Calculated properties

Q: What does LDA on r2SCAN+rVV10 geometries give for a short-circuited W(110)/Hf₀.₅Zr₀.₅O₂(001)/W(110) capacitor with a polar Pca2_1 film (8 cation planes thick, ordered alloy, bcc W strained to fit the film, abrupt single-domain model, polarization counted from cubic fluorite, with Sc in place of all the outermost cations and 1/2 O removed for each outermost cation at its top interface) (remark: not checked against measurements)?
A: The difference between the polarities in the two interfaces' mean electron barrier (polarized up minus down) is -1.00 eV and the energy difference between the polarities (polarized up minus down) is -0.38 J/m².

Q: What does LDA on r2SCAN+rVV10 geometries give for a shorted capacitor of polar (Pca21) Hf0.5Zr0.5O2 (001) between Mo(110) electrodes (8 cation planes thick, ordered alloy, bcc Mo strained to fit the film, abrupt single-domain model, polarization counted from cubic fluorite, with Mg in place of all the outermost cations and 1 O removed for each outermost cation at its top interface) (remark: not checked against measurements)?
A: The difference between the polarities in the two interfaces' mean electron barrier (polarized up minus down) is 0.06 eV and the energy difference between the polarities (polarized up minus down) is -0.34 J/m².

Task: estimate the TASK on r2SCAN+rVV10 geometries result for a shorted capacitor of wurtzite Al0.67Sc0.33N (0001) on Al(111) and under Ru(0001) (8 cation planes thick, ordered alloy with zigzag chains of the rarer cation, fcc Al and hcp Ru strained to fit the film, abrupt single-domain model) (remark: not checked against measurements; an electrode reconstructed).
Answer: difference between the polarities in the two interfaces' mean electron barrier (polarized up minus down) 0.25 eV

Task: estimate the r2SCAN+rVV10 result for a wurtzite Al₀.₆₇Sc₀.₃₃N(0001) film sandwiched between two Mo(110) electrodes under short-circuit boundary conditions (8 cation planes thick, ordered alloy with zigzag chains of the rarer cation, bcc Mo strained to fit the film, abrupt single-domain model, with Ru in place of the metal of the electrode's first plane at its top interface) (remark: not checked against measurements; an electrode reconstructed).
Answer: difference between the polarities in the two interfaces' mean electron barrier (polarized up minus down) -0.30 eV, energy difference between the polarities (polarized up minus down) -0.80 J/m² and voltage on the top electrode that makes both polarities equally stable (to first order) 0.37 V

Q: What does TASK on r2SCAN+rVV10 geometries give for polar o-phase (Pca21) Hf₀.₅Zr₀.₅O₂(001) with RuAl(110) top and bottom contacts shorted together (8 cation planes thick, ordered alloy, CsCl-type RuAl strained to fit the film, abrupt single-domain model, polarization counted from cubic fluorite, with 1/2 O removed for each outermost cation at its top interface) (remark: not checked against measurements)?
A: The difference between the polarities in the two interfaces' mean electron barrier (polarized up minus down) is 0.06 eV.

Task: estimate the LDA on r2SCAN+rVV10 geometries result for a shorted capacitor of wurtzite Al0.67Sc0.33N (0001) between Ti-ended TiN(111) electrodes (8 cation planes thick, ordered alloy with zigzag chains of the rarer cation, rock-salt TiN strained to fit the film, abrupt single-domain model, with Al in place of all the outermost cations at its top interface) (remark: not checked against measurements; the electrode is strained by up to 5.6%).
Answer: difference between the polarities in the two interfaces' mean electron barrier (polarized up minus down) -0.11 eV and energy difference between the polarities (polarized up minus down) 0.13 J/m²

Q: What does TASK on r2SCAN+rVV10 geometries give for a shorted capacitor of polar (Pca21) ZrO2 (001) between Mo(110) electrodes (8 cation planes thick, bcc Mo strained to fit the film, abrupt single-domain model, polarization counted from cubic fluorite, with 1/2 O removed and 1/2 N added for each outermost cation at its top interface) (remark: not checked against measurements)?
A: The difference between the polarities in the two interfaces' mean electron barrier (polarized up minus down) is -0.44 eV.

Task: estimate the LDA on r2SCAN+rVV10 geometries result for a shorted capacitor of polar (Pca21) Hf0.5Zr0.5O2 (111) between Pt(111) electrodes (6 cation planes thick, ordered alloy, fcc Pt strained to fit the film, abrupt single-domain model, polarization counted from cubic fluorite, with 1/2 H added for each outermost cation at its top interface) (remark: not checked against measurements; an electrode reconstructed).
Answer: difference between the polarities in the two interfaces' mean electron barrier (polarized up minus down) 0.07 eV and energy difference between the polarities (polarized up minus down) 0.07 J/m²